DFT results

Experimentally, MnAl (phase not stated) has a formation enthalpy of -43.4 kJ/mol. According to MS2, MnAl (No. 221) has an E_f of -0.3 eV/atom.
At the GGA-PBEsol level, A15 Nb3Ga shows an E_f of -0.2 eV/atom.
At the vdW-DF-cx level, ScIn2AlN4 (No. 65) shows an E_f of -0.9 eV/atom.
According to r²SCAN, In3GaN4 (Cm) has an E_f of -0.2 eV/atom.
At the WC level, Mo4SSeTe6 (No. 6) (remark: doubtful: it includes the strain energy of another functional's geometry) shows an E_f of -0.4 eV/atom.
According to GGA-PBEsol, AuO2 (P42/mnm) has an E_f of 0.1 eV/atom.
According to GGA-PBEsol, NbS2F (Amm2) has an E_f of -1.3 eV/atom.
According to GGA-PBEsol, BaSrTi2O6 (Imm2) has an E_f of -3.3 eV/atom.